WRh (Pmma, #51) by DFT (PBEsol) → crystal density 16.49 g/cc, energy relative to the most stable decomposition products 27 meV per atom, density of states at the Fermi level 0.69 per eV per atom